Computed values

compound  symmetry  system  functional  remark  result
elementary step CH3NH* → CH2NH* + H* on D0₂₃-type ZrAl3(110) with Al termination  -  -  rev-vdW-DF2  this method missed its lab check  forward barrier E_a,fwd, referenced to the adsorbed reactant 2.05 eV
4H-carborundum  -  Si–Ti complex (Si(C)–Ti(Si)), 4H polytype, charge +1, spin 1/2, on the quasi-cubic site of C and the quasi-cubic site of Si, about C3v symmetry, nucleus: C with 4 Si at 1.88 to 1.89 Å, 3.31 Å from the atom with the most spin, mean of 3 alike  DD-PBE0 on HSE06 geometries  -  isotropic HFCC for ¹³C 7.25 MHz; axial component b of the carbon-13 hyperfine tensor (A∥ = a + 2b) 2.87 MHz; ∫(ρ↑ − ρ↓) dV over the atom's Voronoi cell 0.027 electrons
θ-aluminum(III) oxide  -  Mg substitutional on Al (Mg(Al)), Al site, CN = 6 (O), d_avg = 1.93 Å, M = 1 μB (q = 0), 0 μB (q = -1)  HSE06 + one-dimensional multiphonon theory  from an extrapolated curve; near or past the s-wave limit, so it only shows fast capture; such values missed their lab check badly, and real capture can be far faster  direct MPE hole capture cross section at room temperature (initial charge -1) 4.2e-12 cm²; direct MPE hole capture cross section at 150 K (initial charge -1) 8.1e-12 cm²; direct MPE hole capture cross section at 450 K (initial charge -1) 2.9e-12 cm²; nonradiative hole capture coefficient at room temperature, direct multiphonon emission, for a centre initially in charge state -1 1.9e-05 cm³/s; E_a of the hole-capture cross-section σ_p(T) around 300 K (initial charge state q = -1) -0.02 eV
reactant adduct in the vapor-phase protolysis step InCl3 + CH3CH2OH → In(CH3CH2O)Cl2 + HCl  -  singlet state  ωB97X-D3(BJ)  -  In-Cl bond length (bond that breaks during the reaction) 2.32 angstrom; In–Cl Mayer BO (bond cleaved in the reaction) 0.97; H-O bond length (bond that breaks during the reaction) 0.97 angstrom; H–O Mayer BO (bond cleaved in the reaction) 0.94; indium–oxygen distance for the bond that the reaction forms 2.24 angstrom; Mayer bond order of the new In–O bond made by the reaction 0.33
an O vacancy with added H and F near the interface of HfO2/SiO2 on Si0.75Ge0.25(001) strained to Si  -  0.1 Å into the amorphous SiO2 from interface 1, the upper (001) face of Si0.75Ge0.25 against SiO2  HISS  one site in one model; not checked against measurements  ΔE of passivation with H2 and F2 molecular references at E_F = E_midgap(Si0.75Ge0.25), negative = exothermic -4.40 eV; passivation reaction energy (negative if exothermic) from HF (Fermi level at mid-gap of Si0.75Ge0.25) -1.36 eV
silicon (100) surface in the 2×1 reconstruction with one chlorine atom bonded to each dimer atom  -  surface Si atom (bonded to Cl and 2 Si, and to C of the adsorbate; 1.8 Å below the adsorbate-free surface's top heavy atom) beside reacted HCHO (inserted into a surface Si-Si bond), adsorbed at an areal density of 0.85/nm²  r2SCAN ΔSCF on r2SCAN+rVV10 geometries  other products may be lower  Si 2p3/2 binding energy (referenced to the vacuum level of the adsorbate-free surface, calibrated to one measured line) 105.82 eV; Si 2p3/2 CLS relative to the substrate component 0.90 eV; initial-state part of BE(Si 2p3/2) − BE(substrate Si 2p3/2) 0.43 eV; final-state component of the Si 2p3/2 CLS (referenced to the substrate line) 0.47 eV
amorphous phase of In-Ga-Zn-O with 3:2:1 cation stoichiometry  -  hydroxyl's H at interstitial H (charge -1; with two electrons trapped on metals)  LAK on r2SCAN geometries  such values missed their lab check, which had only other elements; a learned potential made the glass; most sites may ionize in a larger cell; some sites aren't minima in HSE06; some sites include a lasting rearrangement of the glass; most sites are probably less stable than at charge +1  site-averaged ²H quadrupolar coupling magnitude abs(C_Q) over 3 sites with the host O bonded to 3 In 0.257 MHz; ²H quadrupole coupling e²qQ/h (C_Q), average magnitude over the 6 sites with the H-bearing O bonded to 1 In and 1 Ga 0.249 MHz; size of the quadrupole coupling C_Q of ²H (mean over the 3 sites where its O is bonded to 1 In, 1 Ga and 1 Zn) 0.242 MHz
zircon-type hafnium(IV) silicate  -  N–Si complex (N(O)–Si(Hf)), charge -1, atom: N with 2 Si at 1.67 to 1.71 Å and 1 Hf at 2.23 Å, part of the defect  r2SCAN ΔSCF  such values missed their lab check  N 1s XPS chemical shift vs. N on the O site (q = -1) 0.91 eV; initial-state N 1s binding-energy shift with respect to the N_O defect with charge -1 0.75 eV; final-state component of the N 1s CLS (vs. N_O with q = -1) 0.16 eV
bare Ag(111)  -  ordered monolayer of the carboxylic acid C7HF5O2 (R-COOH → RCOO* + ½ H2, R = pentafluorophenyl), 2.78 molecules per nm², 1 per cell  r2SCAN+rVV10 on rev-vdW-DF2 geometries  not checked against measurements  ΔE_rxn per molecule (vs uncoated surface + gas, negative if favourable) -0.91 eV; WF of the uncoated surface 4.53 eV
m-hafnium(IV) oxide  -  Mg–Mg complex (Mg(Hf)–Mg(Hf)), charge -2, atom: Mg with 6 O at 2.05 to 2.32 Å, part of the defect  PBEsol ΔSCF on r2SCAN geometries  such values missed their lab check, which had only other elements; the frozen core may make Mg's shifts 10 to 20% too large  Mg 2p XPS chemical shift vs. Mg on the Hf site (q = -2) 0.15 eV
ZrO2:Al (monoclinic P21/c, 12.5 cat.% Al, compensating V_O at 3.12% of O sites, dopants sequentially filling adjacent cation planes ⊥ polar-phase c axis)  -  supercell of Zr28Al4O62, σ_ij = 0 for all components  DFT (r2SCAN)  not checked against measurements; the monoclinic phase is strongly distorted  calculated bandgap (counting any defect levels) 4.3 eV
amorphous InGaZnO4 with 6.9 OH per nm²  -  N atom (in C8H23N2Si; bonded to 2 C and Si, and to Ga of the surface) of reacted SiH2(NEt2)2 (turned into C8H23N2Si (with H from the slab, on Ga and O)), coverage 0.43 per nm²  r2SCAN on r2SCAN+rVV10 geometries  one small patch, and a learned potential made the glass; the surface is metastable, as it has a lower form; other products may be lower  N Bader charge (ground state) -1.35 e; Bader charge on core-ionised N, counting the hole's positive charge -1.25 e; extra electrons in the adsorbate's Bader volumes with the core hole relative to the ground state (overestimate of charge transfer) 0.25
SWSe/SeWS bilayer of Janus WSSe in the AbA BcB configuration  -  vertical pressure P_z = 4 GPa, site labels in bottom-up order, uppercase anions  optB86b-vdW  not checked against measurements  valence-band maximum (VBM) vs. vacuum above the slab -5.710 eV; conduction band minimum relative to the top vacuum level -4.440 eV
hydroxylated wurtzite ZnO(0001) (5.6 bridging OH/nm²)  -  N atom (bonded to 2 C and Hf; one of 2 alike) of intact adsorbed Hf(NMe2)4, adsorbed at an areal density of 0.92/nm²  r2SCAN on r2SCAN+rVV10 geometries  the slab has an unscreened polarization field; a bond of the surface opens  N Bader charge (ground state) -1.28 e; Bader charge on core-ionised N, counting the hole's positive charge -1.20 e; extra electrons in the adsorbate's Bader volumes with the core hole relative to the ground state (overestimate of charge transfer) 0.18
clean Cu(100)  -  ordered monolayer of the carboxylic acid C12H22O2 (R-COOH → RCOO* + ½ H2, R = undec-10-enyl), 2-molecule cell, 4.51 molecules/nm²  rev-vdW-DF2  this kind of calculation missed its lab check; such changes were mostly too negative  Φ_coated − Φ_uncoated -0.41 eV
atomic H adsorbed on Co/Si-terminated CoSi(100) precovered with 2.6 acac per nm²  -  1.56 nm² cell, acac: acetylacetonate  RPBE//rev-vdW-DF2  the same calculation in rev-vdW-DF2 missed its lab check on clean surfaces; the clean surface's cell may differ in width  change in adsorbate binding energy from the clean surface (positive = weakened, negative = strengthened) 0.13 eV
amorphous ternary oxide containing indium and gallium in a mole ratio of 1 to 5  -  O atom (of a hydroxyl; neighbours Ga at 1.85 Å (which has 4 O), In at 2.12 Å (6 O); H at 1.019 Å; 1.02 Å from the defect) at interstitial H (charge +1; as a hydroxyl; nearest metals Ga at 2.4 Å, Ga at 2.5 Å, In at 2.5 Å, Ga at 2.7 Å and Ga at 3.3 Å), broadened by 1 eV, energy scale aligned to the experimental peak of ZnO  LAK with a full core hole on r2SCAN geometries  such values missed their lab check; a learned potential made the glass  photon energy at which the O K-edge absorption cross section first reaches 0.25 Mb 533.41 eV; centre of gravity of the oxygen K-edge X-ray absorption spectrum over 528–548 eV 539.78 eV; X-ray absorption peak energy E_p (O K edge, 1st of 2 peaks) 539.7 eV; position of the 2nd of 2 oxygen K-edge absorption peaks 545.0 eV
4H-SiC substrate with its polar faces covered by nitrided SiO2  -  C atom (bonded to 4 Si at 1.87 to 1.90 Å; 2.4 Å from the defect's centre; 3.3 Å into the 4H-SiC from the interface at the C face (000-1) of 4H-SiC) at interstitial H (charge 0; spin moment 1 μB; 2.1 Å into the 4H-SiC from the interface at the C face (000-1) of 4H-SiC) in a stack  HSE06 ΔSCF  atoms' shifts narrowly missed their lab check; one small model of the interface; the mean of any spin-split line  C 1s XPS peak shift toward higher binding energy relative to the mean line inside defect-free 4H-SiC 0.09 eV
reaction Rh(EtCp)(chd)(g) + 7/2 N2H4(g) → Rh(s) + C6H6(g) + 7 HCN(g) + 9 H2(g)  -  chd: 1,3-cyclohexadiene  CCSD(T) with measured sublimation enthalpies  -  change in enthalpy on reaction, ΔH, at 298 K 5.04 eV
cubic aluminium arsenide  F-43m  sheared along [-1-12] on (111), cell otherwise free to relax  RPBE  past the first instability in r2SCAN  shear component of the Cauchy stress at an imposed shear strain of 29.9% 10.1 GPa; shear component of the Cauchy stress at an imposed shear strain of 31.5% 10.0 GPa; shear component of the Cauchy stress at an imposed shear strain of 33.2% 9.78 GPa; shear component of the Cauchy stress at an imposed shear strain of 35% 9.21 GPa
gas-phase formation of Sn(PH2)Cl and HCl from SnCl2 and PH3 by protonolysis  -  -  PBE0-D3(BJ)//ωB97X-D3(BJ)  the same calculation in ωB97M-V missed its lab check on activation energies; the saddle lies below the separated products  enthalpy of the singlet transition state relative to the separated reactants at 298 K 59.6 kJ mol⁻¹
Tm-doped polar orthorhombic Hf0.5Zr0.5O2 (Pca2₁) with Tm on 12.5% of cation sites and charge-compensating vacancies on 3.12% of O sites  -  fully relaxed, one Hf14Zr14Tm4O62 special quasirandom structure (SQS), single-domain, x_1 along the long axis and x_3 along P, with P referenced to fluorite  DFT (r2SCAN)  not checked against measurements; functionals disagree widely  e33 piezoelectric coefficient -0.52 C/m2
the aqueous conversion of [WO2(C2H3O2)(OH)(H2O)2] (distorted octahedral, singlet, ligand bound by 1 carboxyl O) to [WO2(C2H3O2)(OH)(H2O)] (octahedral, singlet, ligand bound by 2 carboxyl O)  -  balanced by liquid water; ligand, in any protonation state: acetate  LC-ωPBE-D3(BJ)/SMD//B3LYP-D4 with no outer waters  not checked against measurements  standard Gibbs energy difference (products − reactants) at 25 °C -6.0 kJ mol⁻¹
ZB gallium monoarsenide  -  Ag substitutional on Ga (Ag(Ga)), M_tot = 1 μ_B at q = -1, M_tot = 0 μ_B at q = -2  DFT (r2SCAN)  such barriers missed their lab check, and real ones can be far lower  classical electron-capture energy barrier from the crossing of the configuration-coordinate curves, initial charge -1 0.38 eV; Marcus-theory energy barrier to electron capture, initial charge -1 0.49 eV; hole capture barrier from Marcus theory (initial charge state -2) 0.49 eV
rutile TiO2  P42/mnm  Au on Ti's site, net spin 0 μB at charge -1 and 1 μB at charge -2  DD-r2SCAN  depends on the cell's size; a lower state was found; such values missed their lab check  vertical emission energy for radiative electron capture at charge state -1 0.22 eV; vertical defect-to-conduction-band transition energy, initial charge -2 2.24 eV
Ge(111), with one H on each top Ge atom  -  etch step (*Ge)3GeCl + Cl2(g) → (*Ge)2GeCl2 + *GeCl (Cl2 breaking the Ge-Ge back bond), 1.25 nm² cell  r2SCAN+rVV10  this method missed its lab check on barriers; a ligand bridges two atoms, which the equation doesn't show; a lower path may exist; other bonds change too  back-reaction barrier 1.01 eV
amorphous In-Ga-Zn oxide (In:Ga:Zn = 10:1:1)  -  O atom (neighbours Ga at 1.86 Å (which has 4 O), In at 2.18 Å (5 O), In at 2.41 Å (5 O), In at 2.42 Å (6 O); 2.45 Å from the defect) at interstitial H (charge -1; as H on metal; nearest metals In at 1.9 Å, In at 2.1 Å, Ga at 2.3 Å, Ga at 2.6 Å and In at 2.8 Å)  HSE06 on r2SCAN geometries  such values missed their lab check; a learned potential made the glass; usually not the lowest form at this charge  C_Q(¹⁷O) 3.81 MHz; electric-field-gradient (EFG) asymmetry η 0.62
non-crystalline Ga2O3  -  Ga atom (bonded to 5 O and 1 H; to 5 O without the defect; 1.90 Å from the defect) at interstitial H (charge -1; as H on metal; nearest metals Ga at 1.6 Å, Ga at 1.9 Å, Ga at 2.9 Å, Ga at 3.0 Å and Ga at 3.4 Å)  HSE06 on r2SCAN geometries  such values missed their lab check; a learned potential made the glass; usually not the lowest form at this charge; includes a lasting rearrangement of the glass  C_Q(⁷¹Ga) -20.8 MHz
a free-standing (111) film of 5 cation layers cut from cubic (Fm-3m) ZrO2  -  with 2 × (O replaced by NH) on each face per 45 Å² cell  PBEsol on r2SCAN+rVV10 geometries  not checked against measurements; the film left that phase as it relaxed, and what it became depends on the search; sensitive to the arrangement of H  absolute vacuum-level difference between the two surfaces 0.00 eV
amorphous phase of In-Ga-Zn-O with 1:3:2 cation stoichiometry  -  Ga atom (with a share of the trapped electrons; neighbours O at 1.84, 1.95 and 2.05 Å; nearest metal Zn at 2.45 Å; 1.38 Å from the defect) at an O vacancy (charge 0; the missing O was bonded to 1 Ga and 3 Zn; nearest metals Zn at 1.2 Å, Ga at 1.4 Å, Zn at 3.0 Å, Zn at 3.2 Å and Ga at 3.2 Å)  r2SCAN ΔSCF  not checked against measurements; a learned potential made the glass; includes a lasting rearrangement of the glass  Ga 2p chemical shift in binding energy, referenced to the average of all Ga sites in the defect-free film -0.65 eV
dissociation of adsorbed AlHI into AlI* and H* on Al-terminated NiAl(100)  -  -  harmonic transition-state theory on RPBE//rev-vdW-DF2  -  log10 of the rate constant of the forward reaction in s⁻¹ at 200 °C 9.9; log10 of the rate constant of the forward reaction in s⁻¹ at 300 °C 10.5; log10 of the rate constant of the forward reaction in s⁻¹ at 400 °C 10.9; log10(k_rev/s⁻¹) at 300 °C, per site at unit coverages 7.1
densified a-SiO2  -  reaction Si-O + HCl → Si-Cl + H-O of one molecule with one Si-O bond, one bond selected for low E_TS, r = 1.64 Å, CN(attacked Si) = 4 O, CN(leaving O) = 2 Si, θ(Si–O–Si) = 133°  r2SCAN on r2SCAN+rVV10 geometries  not checked against measurements; the glass is a bond-switching model  E(pre-reaction complex) − E(empty glass) − E(free molecule) 0.32 eV